DFT results

monoclinic Ga<sub>2</sub>O<sub>3</sub>, Be at the Ga position neighboring Hf at the Ga position, ground-state structure at each charge state q by HSE06 (remark: the supercell may bias an open shell's anisotropy; not checked against measurements) → variation in defect formation energy with Fermi level at the top of the valence band, charge state +1, isotropic volume change of -1.5% 22 meV, variation in defect formation energy with Fermi level at the top of the valence band, charge state +1, isotropic volume change of +1.5% -25 meV, strain-induced shift in formation energy under -2% in-plane biaxial strain on (001), q = +1, E<sub>F</sub> = E<sub>VBM</sub> -17 meV, strain-induced shift in formation energy under +2% in-plane biaxial strain on (001), q = +1, E<sub>F</sub> = E<sub>VBM</sub> 98 meV, ΔE<sub>f</sub> (q = +1, E<sub>F</sub> = E<sub>VBM</sub>) at -1% strain under uniaxial stress along [100] -4 meV, ΔE<sub>f</sub> (q = +1, E<sub>F</sub> = E<sub>VBM</sub>) at +1% strain under uniaxial stress along [100] 6 meV
ZB GaAs, Se at the As position neighboring Si at the As position, ground-state structure at each charge state q by HSE06 → formation energy relative to the unstrained crystal at -1.5% hydrostatic volume strain, defect charge 0 15 meV, formation energy relative to the unstrained crystal at +1.5% hydrostatic volume strain, defect charge 0 -16 meV, strain-induced change in formation energy of the defect in charge state 0, most favourable orientation, (001) biaxial strain of -2% 13 meV, strain-induced change in formation energy of the defect in charge state 0, most favourable orientation, (001) biaxial strain of +2% -31 meV, formation enthalpy change of the defect in charge state 0 with uniaxial loading along [110] to -1% strain, preferred orientation 4 meV, formation enthalpy change of the defect in charge state 0 with uniaxial loading along [110] to +1% strain, preferred orientation -8 meV